First-principles data

Within r²SCAN, an O atom (bonded to 1 In and 2 Zn; to 2 In and 2 Zn without the defect; 3.48 Å from the defect) at interstitial H (charge -1; as a hydroxyl; nearest metals Zn at 2.6 Å, Zn at 2.7 Å, Ga at 2.7 Å, In at 2.8 Å and Ga at 2.9 Å) in amorphous 1:3:2 indium-gallium-zinc oxide (remark: not checked against measurements; a learned potential made the glass; metals trap two of the electrons, and in HSE06 such forms are almost never as stable as charge +1; without the cell's charged background, about 0.2 eV higher per unit of positive charge; with the core hole its sign may differ) is found to have an O 1s BE shift (initial state only) vs. mean O BE of the defect-free film of -0.64 eV and an O 1s binding energy shift without final-state effects, relative to the same atom in the absence of the defect of -0.23 eV. Within r²SCAN, a regular O atom near the interface of SiO2 on the polar faces of 4H-SiC (2.5 Å into the amorphous SiO2 from interface 2, the C face, (000-1), of 4H-SiC against SiO2, total charge +1, reaction: H in a bond of the channel → H on the interface's O) (remark: one path at one site in one model; the bonds that change differ from those named; may include a change elsewhere in the stack; only H's modes are counted; not checked against measurements) is found to have a zero-point energy correction to the forward activation energy, with hydrogen of -0.125 eV, a ZPE correction to the forward barrier (D) of -0.089 eV, a ΔE_ZPE,rev (H) of -0.136 eV, a ZPE correction to the reverse activation energy (D) of -0.096 eV, a zero-point vibrational energy (ZPVE) correction to the energy of reaction, with H of 0.010 eV and a ZPE(final state) − ZPE(initial state), D isotope of 0.007 eV. Within transition-state theory on rev-vdW-DF2, a single Ge atom adsorbed on clean RuAl(110) (remark: the same calculation in r2SCAN+rVV10 missed its lab check on barriers; the prefactor is assumed, and may be tenfold off) is found to have an adatom hop rate per path along the easy diffusion direction at 25 °C of 0.00083 s⁻¹, an adatom hop rate per path along the easy diffusion direction at 100 °C of 1.3 s⁻¹, an adatom hop rate per path along the easy diffusion direction at 250 °C of 6000 s⁻¹ and an adatom hop rate per path along the easy diffusion direction at 400 °C of 640000 s⁻¹. An ordered monolayer of the carboxylic acid C11H5F17O2 (R-COOH → RCOO* + ½ H2, R = 1H,1H,2H,2H-perfluorodecyl) on bare Ti(0001) surface (Γ = 2.69 molecules nm⁻², 1/cell) was studied in BEEF-vdW on rev-vdW-DF2 geometries (remark: not checked against measurements; r2SCAN+rVV10's magnetism here may be an artefact; a carboxylate has bent over, and binds through its carbon too; without spin, though the layer may be magnetic), where its energy of reaction per attached molecule starting from the unfunctionalised substrate and the gas (negative if downhill) equals -5.22 eV. Within r2SCAN with HSE06 band edges, an interstitial copper atom (Cu(i)) in Si2CN4 (Aea2) (remark: a lower state may be missing; less sure for a partly filled d or f shell; the carriers may be the host's own; a charge may not be stable; the host's gap may be too narrow) is found to have a double acceptor level (-2/-1) above E_v of 4.73 eV and a double acceptor level (-2/-1) below E_c of 1.05 eV. B diffusion along the bcc-Mo Σ13 (431)[-111] symmetrical tilt grain boundary was studied in r²SCAN (remark: this method missed its lab check), where its B interstitial migration barrier along [-111] equals 0.85 eV and its B interstitial migration barrier along [2-57] equals 2.70 eV. The band of the Si-O stretch of OH bonded to Mo and Si (2 modes per cell) at the reacting site after the step O-H* + MoO2Cl2 → O-MoO2Cl* + HCl on OH-functionalized 4H-SiC(0001) with one group per top-layer Si atom (computational cell 1.0 nm² in area) was studied in r2SCAN+rVV10 (remark: an idealized termination; the product may have lower forms), where its ⟨d⟩ of the stretching bonds equals 1.680 Å and its k_∥ (Cartesian, interatomic, along the bond) equals 19.2 eV/Å². HfS2:Cl (space group P-3m1) with Cl substituting 1.04% of S, [Cl_S] = 3.1×10²⁰ cm⁻³ (layered bulk, neutral dopants in a periodic supercell, undoped r2SCAN+rVV10 lattice parameters, without SOC) was studied in TASK on r2SCAN+rVV10 geometries (remark: the same calculation in HSE06 missed its lab check), where its electron optical mass equals 0.707 m_e and its unscreened Drude plasma energy equals 0.778 eV. An O atom (bonded to 1 In and 3 Zn; 3.84 Å from the defect) at an O vacancy (charge +2; the missing O was bonded to 2 In and 2 Zn; nearest metals Zn at 2.0 Å, In at 2.4 Å, Zn at 2.6 Å, In at 2.9 Å and Zn at 3.3 Å) in indium zinc oxide (amorphous, 1 In per 5 Zn) was studied in HSE06 on r2SCAN geometries (remark: such values missed their lab check; a learned potential made the glass), where its ¹⁷O C_Q equals 2.59 MHz. The reaction Al(CH3)2* → AlCH3* + CH3* (decomposition of an adsorbed fragment; the group's CH3 moves to a surface Al atom that is bonded to its site, and its Al atom bonds to a surface As atom that is two bonds from its site) at two bonded surface atoms (Al-CH3 and As-Al(CH3)2) on otherwise adsorbate-free AlAs(110) surface (slab model with a 1.36 nm² lateral cell) was studied in RPBE//r2SCAN+rVV10 (remark: not checked against measurements; the surface rearranged as it relaxed), where its reaction energy (negative = exothermic) equals -0.14 eV and its reaction energy to the product at the most stable site found equals -0.11 eV. A free-standing 0.92 nm thick (010) film of Ni2Si (Pnma) (5 atomic layers, 300 K, current along [100]) was studied in RPBE on rescaled r2SCAN geometries (remark: not checked against measurements), where its ballistic conductance per unit width for a Fermi level shift of -0.2 eV equals 5.17 G₀/nm, its ballistic conductance per unit width for a Fermi level shift of -0.1 eV equals 4.97 G₀/nm, its ballistic conductance per unit width for a Fermi level shift of +0.1 eV equals 9.65 G₀/nm and its ballistic conductance per unit width for a Fermi level shift of +0.2 eV equals 9.41 G₀/nm. the reaction Si2Cl6* → 2 SiCl3* on Si-terminated tetragonal MoSi2(112) precovered with 16.9 Si per nm² (slab area 1.24 × 10⁻¹⁴ cm² per cell) was studied in rev-vdW-DF2 (remark: this method missed its lab check on clean surfaces' barriers; the layer has a lower arrangement that the search missed; the surface itself rearranges; counts from the reactant's rearranged layer; a lower path, on which other bonds change too, may exist; the clean surface's value is doubtful; DFT didn't follow the whole path), where its change in apparent activation energy relative to the clean surface, both measured from the gas phase equals 0.16 eV.